Sn2AlLiAs4 (I-4), gap: G0W0, wavelength: 589, thickness: 100
functional: r2SCAN+rVV10 with independent particles and G0W0's gap, where absorption reaches 1 per μm
photon energy at which the absorption coefficient reaches 1 μm⁻¹: 1.54 eV

CaMgGaP2 (R-3m)
functional: r2SCAN+rVV10 with independent particles and r2SCAN+rVV10's gap, where absorption reaches 1 per μm
photon energy at which the absorption coefficient reaches 1 μm⁻¹: 1.41 eV